First-principles data

Within r2SCAN+rVV10 with HSE06 band edges, trigonal La2O3(0001) deposited on TiO2(101) [I41/amd] is found to have an Ev(La2O3) - Ev(TiO2) of 0.586 eV and an Ec(La2O3) - Ec(TiO2) of 2.27 eV. Within r2SCAN+rVV10, Pm-3m CoGa(110) on Fm-3m PbS(100) is found to have a shortest interfacial contact distance of 2.29 Å and an interface dipole of 1.50 eV. CuGaS2(110) with a Mg2Ge(110) overlayer, fit 2 was studied in r2SCAN+rVV10, where its W_sep equals 0.864 J/m², its shortest interfacial contact distance equals 2.39 Å and its interface dipole equals -1.03 eV. tetragonal YSi2(001) with a β-W(100) overlayer was studied in r2SCAN+rVV10, where its W_sep equals 4.09 J/m², its shortest interfacial contact distance equals 2.38 Å and its work function of W minus that of YSi2 equals 0.648 eV.